According to r2SCAN+rVV10, K4ZrTe4 (P42/nmc) has a net magnetization of 0.00 Bohr magnetons per atom. According to GLLB-SC, ScAlTe3 (Cmc2_1, No. 36) has a computed minimum direct gap minus fundamental gap from GLLB-SC of 0.00 eV. At the HSE level, RbCaI3 (Pnma, No. 62) shows a computed energy band gap of 4.64 eV. At the r²SCAN level, the (10-11) surface of Ta3Fe8Ga (P3m1) shows a surface energy γ of 2.61 J/m^2. At the r²SCAN level, double perovskite Sr2GdRuO6 shows a mean atomic volume of 13.9 Å³/atom. According to diffusion Monte Carlo on cohesion (with LDA's fixed nodes, against r2SCAN), ilmenite NaSbO3 (R-3) has a DMC correction to the cohesive energy of 0.08 eV atom⁻¹. According to r²SCAN, the (111) surface of LaAg2GaGe (P4/nmm) (remark: perhaps lowered by a distortion) has a surface energy γ of 1.02 J/m^2. According to r2SCAN+rVV10, the (0001) face of Sb8S3 (R-3m, No. 166) has a surface energy γ of 0.22 J/m^2. At the r²SCAN level, the (100) face of K2HgSnSe4 (I-42m, No. 121) shows a surface energy γ of 0.22 J/m^2. According to r²SCAN, LaCo3SiB (P6/mmm, No. 191) has a mean atomic volume of 12.7 Å³/atom. According to AMSET (on r2SCAN's bands), BaMgPF (P4/nmm, No. 129) has an electron drift mobility in the PV cell of 24.2 cm2/V·s and a hole mobility in the cell of 6.2 cm2/V·s. According to AFQMC on cohesion (against r2SCAN), Ca3SbN (Pm-3m) has an AFQMC correction to the cohesive energy of -0.20 eV atom⁻¹. According to a photovoltaic cell's simulation (drift-diffusion, with G0W0's gap and AMSET on r2SCAN's bands), GaAsSe (Pnma, No. 62) (light: 638, lifetime: 1, gap: G0W0, bands: semilocal) has a ηPV (638 nm laser illumination) of 0.00 %. At the r²SCAN level, Zn3Ta2O8 (C2/c) shows a shear modulus of 46 GPa and an E of 123 GPa. At the r²SCAN level, Ba2VSi2O8 (P4bm, No. 100) shows a shear modulus of 44 GPa and an E of 114 GPa. According to r2SCAN+U, orthorhombic CaVO3 (Pnma, No. 62) has a largest atomic magnetic moment of 0.75 Bohr magnetons, a saturation magnetic polarisation Js of 0.00 T and an energy advantage of parallel spin alignment over the best alternative arrangement of -35 meV per magnetic atom. At the AFQMC on the volume (with the RPA's size correction) level, Hg3BeTe4 (I-42m, No. 121) shows a volume from auxiliary-field quantum Monte Carlo of 30.63 Å³/atom, an AFQMC volume correction of -1.3 % and a B_AFQMC of 54 GPa. At the r2SCAN+DMFT at 600 K, paramagnetic level, perovskite erbium nickelate (Pnma, No. 62) (remark: 4f moments left out) shows a maximum DMFT instantaneous local moment √⟨m_z²⟩ of 1.74 Bohr magnetons and a maximum single-axis long-lived local moment of the paramagnetic phase from DMFT of 1.59 Bohr magnetons. At the the RPA on formation and cohesion (on r2SCAN's orbitals) level, alpha-tellurium dioxide shows an energy of formation from the elements within the RPA of -1.09 eV atom⁻¹ and an atomisation energy per atom within the random phase approximation (RPA) of 3.46 eV atom⁻¹. When TeO2 (P41212) is measured, the formation enthalpy is -77.69 kcal/mol, or -1.123 eV/atom (298 K) and the cohesive energy is 3.57 eV per atom (heats of formation). At the r²SCAN level, the (001) face of Pd5P (C2/m, No. 12) shows a surface energy γ of 1.43 J/m^2. At the HSE level, sodium hexafluoroiridate(IV) (P-31m, No. 162) shows a computed minimum direct band gap of 2.20 eV. At the r²SCAN level, Cs2Rb5O2Br3 (I4/mmm, No. 139) shows a net magnetization of 0.00 Bohr magnetons per atom. At the r²SCAN level, MgCdZn2Te4 (I-42m, No. 121) shows a formation enthalpy of -0.68 eV atom⁻¹. According to r²SCAN, Ni4Pt5 (C2/m, No. 12) has a net magnetization of 0.62 Bohr magnetons per atom.